{"formula": "diffusion of the pair of substitutional Mg and a vacancy on Al sites in bulk Al3Sc", "xc": "GGA-PBEsol", "remark": "the same calculation in r2SCAN missed its lab check", "migration barrier [eV]": 1.02}
{"formula": "HfSiO4", "sg": "I41/amd", "case": "Al on Si's site next to Si on Hf's site, charge -2, spin 1/2, about C1 symmetry, nucleus: O with 1 Si at 1.67 Å, 1 Al at 1.75 Å and 1 Hf at 2.22 Å, 1.67 Å from the atom with the most spin", "xc": "HSE", "net p spin on the atom (in its PAW sphere) [electrons]": 0.038}
{"formula": "cubic AlAs", "case": "Ge-on-As substitution, defect charge +1, spin moment 2 μB, concentration 1·10²⁰ cm⁻³, neglecting scattering by free electrons and holes", "xc": "HSE06 (partly with r2SCAN force constants) + T-matrix and Boltzmann transport", "remark": "the same calculation in r2SCAN missed its lab check on dopants that give free carriers; the defect's scattering is probably a little low; leaves out scattering by the defect's spin or reorientation; rough, as its electronic state depends on the k-points", "mean phonon-defect scattering rate from the force-constant change alone (0.5 THz) [ns⁻¹]": 0.078, "mean phonon-defect scattering rate from the force-constant change alone (1 THz) [ns⁻¹]": 1.8, "mean phonon-defect scattering rate from the force-constant change alone (1.5 THz) [ns⁻¹]": 17, "mean phonon-defect scattering rate from the force-constant change alone (2 THz) [ns⁻¹]": 110, "mean phonon-defect scattering rate from the force-constant change alone (3 THz) [ns⁻¹]": 86, "mean phonon-defect scattering rate from the force-constant change alone (4 THz) [ns⁻¹]": 83}
{"formula": "cubic GaP", "case": "Hf-on-Ga substitution, lowest-energy structure taken separately for each charge", "xc": "r²SCAN", "remark": "not checked against measurements", "transition level above valence band (+1/0) [eV]": 1.26, "pressure coefficient of the transition level's height above the valence band (+1/0) [meV/GPa]": -9, "pressure coefficient of the transition level's depth below the conduction band (+1/0) [meV/GPa]": -10}
{"formula": "a free-standing (011) film of 8 cation layers cut from polar orthorhombic (Pca21) Hf0.5Zr0.5O2", "case": "polar axis c, Hf and Zr in alternate planes, with 3 × (O added as a peroxide) on each face per 37 Å² cell", "xc": "PBEsol on r2SCAN+rVV10 geometries", "remark": "not checked against measurements; includes the effect of the field from its faces' net charge", "excess energy per surface area (mean of both faces, relative to the crystal and free O2 at 0 K) [J/m²]": 2.060, "energy relative to the bulk monoclinic (P21/c) phase and free O2 at 0 K [meV per cation]": 657.6}
{"formula": "Ir", "sg": "Fm-3m", "case": "randomly placed Nb atoms on Ir sites, defect-to-lattice-site ratio 5.8:100", "xc": "r2SCAN on PBEsol geometries", "density of states at the Fermi level [states/(eV atom)]": 0.81}
{"formula": "amorphous In-Ga oxide (In:Ga = 1:2)", "case": "O atom (bonded to 1 In and 3 Ga; to 3 Ga without the defect; 3.89 Å from the defect) at an O vacancy holding one H (charge -1; as H on metal; the missing O was bonded to 1 In and 3 Ga; nearest metals Ga at 1.7 Å, Ga at 1.9 Å, Ga at 2.2 Å, In at 2.5 Å and Ga at 3.4 Å)", "xc": "HSE06 on r2SCAN geometries", "remark": "such values missed their lab check; a learned potential made the glass; it may ionize in a larger cell; metals trap two of the electrons, and in HSE06 such forms are almost never as stable as charge +1", "quadrupole coupling C_Q of ¹⁷O [MHz]": 3.37}
{"formula": "H interstitial in amorphous In-Si-O (In:Si = 14:1)", "case": "structure 4, 152 atoms per cell", "xc": "DD-PBE0", "remark": "a learned potential made the glass; the activation energy is too high, to judge by measurements on In-Ga-Zn oxides", "long-range migration barrier from the deepest site (charge +1) [eV]": 1.09}
{"formula": "amorphous 1:4:1 indium-gallium-zinc oxide", "case": "Zn atom (bonded to 4 O at 1.90 to 2.05 Å), defect-free, melt-quenched sample 4", "xc": "r2SCAN with semicore states", "remark": "such values missed their lab check; a learned potential made the glass", "quadrupole coupling C_Q of ⁶⁷Zn [MHz]": 19.3}
{"formula": "aqueous reaction Si(NHSiH3)(NH2)2-NHSiH3 + H2PO4⁻ (Si–N scission, SiN_x cluster model)", "case": "3 additional explicit H₂O, etchant at 1 mol L⁻¹, associative reaction path", "xc": "LC-ωPBE-D3(BJ)/SMD//B3LYP-D4", "remark": "this method missed its lab check; ωB97M-V's Si-N barriers are far below those from measured etch rates", "Gibbs energy barrier at 25 °C (largest rise from the reactants or any minimum reached first) [kJ/mol]": 34.7, "log10 of the Eyring rate per bond in s⁻¹ (25 °C, 1 mol/L of etchant)": 6.7}
{"formula": "amorphous 3:2:1 indium-gallium-zinc oxide", "case": "O atom (bonded to 2 In and 1 Ga; 3.57 Å from the defect) at an O vacancy holding one H (charge +1; as H on metal; the missing O was bonded to 3 In; nearest metals In at 2.0 Å, In at 2.5 Å, In at 3.2 Å, In at 3.3 Å and Ga at 3.5 Å)", "xc": "LAK on r2SCAN geometries", "remark": "such values missed their lab check; a learned potential made the glass", "quadrupole coupling C_Q of ¹⁷O [MHz]": 3.75}
{"formula": "vitreous CaMgSi2O6", "case": "one Ar atom, at one cell's bottleneck, in a ring of 2 Ca, 3 Si and 5 O atoms, centred 1.09 Å from the nearest atom of the undisturbed glass, closest contact Ar to O 2.67 Å", "xc": "transition-state theory on r2SCAN+rVV10", "remark": "not checked against measurements; a learned potential made the glass; bonds of the glass change; a lower path may be missing; uncertain by an order of magnitude or more; a real film may be far more permeable", "log10 of the permeability in mol/(m s Pa) (that cell's, dilute gas, 25 °C)": -73.5, "log10 of the permeability in mol/(m s Pa) (that cell's, dilute gas, 200 °C)": -51.6, "log10 of the permeability in mol/(m s Pa) (that cell's, dilute gas, 400 °C)": -40.5, "log10 of the permeability in mol/(m s Pa) (that cell's, dilute gas, 900 °C)": -29.2}
{"formula": "N3≡Ga• dangling bond near the Si3N4/Al0.25Ga0.75N polar-face interfaces", "case": "0.6 Å into the Al0.25Ga0.75N from interface 1, the metal face, (0001), of Al0.25Ga0.75N against Si3N4, total charge 0, reaction: Ga-H → bare Ga + H on a nearby anion", "xc": "HSE", "remark": "one path at one site in one model; a route with other bond changes is lower; not checked against measurements", "forward barrier [eV]": 2.63}
{"formula": "amorphous InGaZnO4 of low density (4.75 g/cm³)", "case": "Zn atom (bonded to 4 O; 3.73 Å from the defect) at interstitial H (charge +1; as a hydroxyl; nearest metals Ga at 2.4 Å, Zn at 2.6 Å, In at 2.7 Å, Ga at 3.2 Å and Zn at 3.3 Å)", "xc": "LAK on r2SCAN geometries", "remark": "such values missed their lab check; a learned potential made the glass; includes a lasting rearrangement of the glass", "quadrupole coupling C_Q of ⁶⁷Zn [MHz]": -14.1}
{"formula": "interstitial Co atom in normal-density a-SiO2 generated by bond switching", "case": "q = +1 e, Fermi level in mid-gap, arithmetic mean over the global-minimum sites of the cells", "xc": "r²SCAN", "remark": "not checked against measurements; the glass is a bond-switching model", "solution energy (against bulk Co) [eV]": 2.50, "solution energy (against a free Co atom) [eV]": -2.12}
{"formula": "polar orthorhombic (Pca21) HfO2 with Sc on 6.25% of the cation sites and compensating vacancies on 1.56% of the O sites", "case": "(001) film, εxx = εyy = -1%, single SQS cell (Hf30Sc2O63), lowest unconstrained switching pathway found, 32 f.u. switched", "xc": "r2SCAN+rVV10", "volume per cation site (at the transition state) [Å³]": 32.79, "theoretical band gap (at the transition state) [eV]": 4.08}
{"formula": "OH-terminated 4H-SiC(0001), one OH per outermost Si atom", "case": "ordered monolayer of the silanetriol C6H7F9O3Si (O-H* + R-Si(OH)3 → O-Si(OH)2R* + H2O, R = 1H,1H,2H,2H-perfluorohexyl), 3.05 molecules/nm², 1 per cell", "xc": "rev-vdW-DF2", "remark": "this kind of calculation missed its lab check; on the hexagonally stacked one of this polytype's two terraces; such changes were mostly too negative; the silanes aren't cross-linked; the uncoated slab has two close forms, which differ in work function", "change in work function on coating (the step in the vacuum level, with no band bending) [eV]": 0.34}
{"formula": "Al(111) (clean surface)", "case": "ordered monolayer of the phosphonic acid C8H19O3P (R-PO(OH)2 → RPO3* + H2, R = octyl), 4.84 molecules/nm², 1 per cell", "xc": "BEEF-vdW on rev-vdW-DF2 geometries", "remark": "this kind of calculation missed its lab check; such changes were mostly too negative; a thicker slab binds a little more weakly; the molecules pull a cation off the surface, and may etch it", "change in work function on coating [eV]": -1.75}
{"formula": "aniline adsorbed on zinc-blende ZnS(110), with one H2S for each top Zn, a third of them split into SH and H", "case": "coverage 0.82 per nm², reacted: its N on 1 Zn, H2S came loose from the slab, and in the surface 1 S-Zn bond opened", "xc": "rev-vdW-DF2//r2SCAN+rVV10", "remark": "not checked against measurements; other products may be lower", "reactive adsorption energy from the gas (negative if exothermic) [eV]": -0.73}
{"formula": "non-crystalline Ga-Zn oxide of metal composition Ga:Zn = 1:1", "case": "O atom (neighbours Ga at 1.81 Å (which has 4 O), Ga at 1.81 Å (4 O), Zn at 2.07 Å (4 O); 3.29 Å from the defect) at an O vacancy (charge +2; the missing O was bonded to 2 Ga and 1 Zn; nearest metals Ga at 1.6 Å, Ga at 2.0 Å, Zn at 2.0 Å, Zn at 3.0 Å and Zn at 3.4 Å)", "xc": "r2SCAN ΔSCF", "remark": "not checked against measurements; a learned potential made the glass; includes a lasting rearrangement of the glass; without the cell's charged background, about 0.2 eV higher per unit of positive charge", "core-level O 1s binding-energy shift (relative to its element's mean in the defect-free film) [eV]": -0.24}
{"formula": "a-Al2O3 with F coverage of 7.2 nm⁻²", "case": "intact adsorbed H2O2, coverage = 0.90/nm2", "xc": "r2SCAN on r2SCAN+rVV10 geometries", "remark": "one small patch, and a learned potential made the glass; the surface is metastable, as it has a lower form; a bond of the surface opens", "shift of the vacuum level by the adsorbate (relative to the adsorbate-free surface) [eV]": -0.31}
{"formula": "reaction Al(iPr-amd)I2* → Al(iPr-amd)I* + I* on Al/Cu-terminated η2-CuAl(001) (axes b < c < a)", "case": "iPr-amd: N,N'-diisopropylacetamidinate", "xc": "harmonic transition-state theory on r2SCAN+rVV10//rev-vdW-DF2", "remark": "the same calculation in rev-vdW-DF2 missed its lab check on barriers; no saddle, as the path falls straight to the products", "log10 of the forward rate constant in s⁻¹ (200 °C)": 12.7, "log10 of the forward rate constant in s⁻¹ (300 °C)": 12.7, "log10 of the forward rate constant in s⁻¹ (400 °C)": 12.6, "log10 of the backward rate constant in s⁻¹ (300 °C, per site at unit coverages)": 9.8, "log10 of the reaction probability per collision from the gas (300 °C)": 0.0}
{"formula": "sixfold-coordinated site on GaF3(01-12)", "case": "reaction Ga(TMEDA)* + 3 F* → Ga vacancy + GaF3(TMEDA)(g) (TMEDA = tetramethylethylenediamine) at a top Ga atom (originally bonded to 6 F), in-plane supercell area: 2.01 nm2", "xc": "rev-vdW-DF2//r2SCAN+rVV10", "remark": "not checked against measurements", "desorption energy of the etch product [eV]": 4.39}
{"formula": "ferroelectric orthorhombic HfO2", "case": "F–Y defect pair (F_O–Y_Hf), charge +1, spin 1/2, on the O site with 3 Hf at a mean 2.10 Å, about C1 symmetry, nucleus: Y with 6 O at 2.19 to 2.36 Å and 1 F at 2.20 Å, part of the defect, 2.36 Å from the atom with the most spin", "xc": "HSE", "remark": "the electron may be partly the host's own; the isotropic part lacks core polarization", "isotropic ⁸⁹Y hyperfine coupling a [MHz]": 1.85, "axial ⁸⁹Y hyperfine coupling b (A∥ = a + 2b) [MHz]": -0.52}
{"formula": "Si0.5Ge0.5(100)-(2×1), with one Cl on each dimer atom", "case": "etch step (*Ge)2(*SiCl)GeCl + Cl(g) → Ge-Cl-Si, with the radical bridging the two atoms whose bond has parted (Cl• breaking the Ge-Si dimer bond, from the Ge side), at a site where one Ge atom starts bonded to Cl at 2.16, Ge at 2.44, Ge at 2.45, Si at 2.47 Å, 1.22 nm² cell", "xc": "HSE06-D3(BJ)//r2SCAN+rVV10", "remark": "not checked against measurements; one random arrangement of the alloy; without the halogen atom's spin-orbit coupling", "adsorption energy before reaction (negative if bound) [eV]": -0.20}
{"formula": "gaseous Cu(Me-amd)2", "case": "name: bis(N,N'-dimethylacetamidinato)copper", "xc": "ωB97X-D3(BJ)", "Hirshfeld charge on the Cu atom [e]": 0.62, "Hirshfeld charge on each N,N'-dimethylacetamidinato ligand [e]": -0.31, "Hirshfeld spin population on the Cu atom": 0.67, "Hirshfeld spin population on each N,N'-dimethylacetamidinato ligand": 0.16}
{"formula": "amorphous In-Ga-Zn oxide (In:Ga:Zn = 1:2:1)", "case": "O atom (bonded to 1 Ga and 2 Zn; 2.74 Å from the defect) at interstitial H (charge -1; as H on metal; nearest metals Ga at 1.6 Å, In at 2.1 Å, Zn at 2.9 Å, Zn at 3.4 Å and Zn at 3.4 Å)", "xc": "r²SCAN", "remark": "such values missed their lab check; a learned potential made the glass; usually not the lowest form at this charge; includes a lasting rearrangement of the glass", "quadrupole coupling C_Q of ¹⁷O [MHz]": 6.02, "field-gradient asymmetry η": 0.32}
{"formula": "non-crystalline In-Ga oxide of metal composition In:Ga = 1:5", "case": "O atom (bonded to 1 In and 2 Ga; 3.42 Å from the defect) at interstitial H (charge +1; as a hydroxyl; nearest metals Ga at 2.4 Å, Ga at 2.5 Å, Ga at 2.7 Å, Ga at 2.7 Å and In at 3.5 Å)", "xc": "r²SCAN", "remark": "not checked against measurements; a learned potential made the glass; includes a lasting rearrangement of the glass; without the cell's charged background, about 0.2 eV higher per unit of positive charge; with the core hole its sign may differ", "initial-state O 1s binding-energy shift (relative to its element's mean in the defect-free film) [eV]": -0.56, "initial-state O 1s binding-energy shift (relative to the same atom without the defect) [eV]": -0.02}
{"formula": "Mo", "sg": "Im-3m", "case": "B-F pair (interstitial B and F off-centre on a vacant Mo site), supercell: 108 sites, separation: 2.26 Å, shared host neighbors: none, Mo neighbors: 5 for B, 5 for F", "xc": "PBEsol on rescaled r2SCAN geometries", "remark": "not checked against measurements; may include binding to the vacancy beside F; the interaction reaches far, so further shells and periodic images may matter", "binding energy (positive if they attract) [eV]": 2.013}
{"formula": "amorphous In-Zn oxide (In:Zn = 2:1)", "case": "O atom (bonded to 3 In and 1 Zn; 2.60 Å from the defect) at an O vacancy (charge +2; the missing O was bonded to 4 In and 1 Zn; nearest metals Zn at 2.3 Å, In at 2.4 Å, In at 2.4 Å, In at 2.5 Å and In at 2.8 Å)", "xc": "r²SCAN", "remark": "such values missed their lab check; a learned potential made the glass; includes a lasting rearrangement of the glass", "quadrupole coupling C_Q of ¹⁷O [MHz]": -1.22, "field-gradient asymmetry η": 0.60}
{"formula": "SnSSe/ZrS2 van der Waals bilayer midway between AbC AbC and AbC BcA stacking, upper SnSSe layer with S facing ZrS2, Se facing vacuum and Sn in between", "case": "site order bottom to top, uppercase = anion, coherently strained layers", "xc": "rev-vdW-DF2", "remark": "not checked against measurements; sensitive to the choice of valence shells", "energy relative to AbC AbC stacking [meV per unit cell]": 25.07, "interlayer spacing between the facing atomic planes [Å]": 3.058}
{"formula": "Si(110) covered with hydrogen except at the reacting site", "case": "band of the bend of SiH bonded to Ge and two Si (2 modes per cell) at the reacting site after the step AsH3(g) → AsH2* + H* (at two bonded surface atoms (bare Ge and bare Ge)), slab model with a cell area of 1.3 nm²", "xc": "rev-vdW-DF2", "remark": "the product may have lower forms", "harmonic wavenumber (intensity-weighted mean) [cm-1]": 607}